Simulation summary

compound; system; functional; remark; energy change from the stoichiometric interface (relative to O2 at 0 K, uncorrected) [eV per O added]
short-circuited TaN(111)/Hf0.5Zr0.5O2(001)/TaN(111) capacitor with a polar Pca2_1 film and Ta-terminated electrodes; 8 cation planes thick, ordered alloy, rock-salt TaN strained to fit the film, abrupt single-domain model, polarization counted from cubic fluorite, with 1 O added for each outermost cation at its top interface, polarized away from the top interface; r2SCAN+rVV10; "not checked against measurements; an electrode reconstructed in the reference capacitor; includes any change in the interface's reconstruction"; -5.11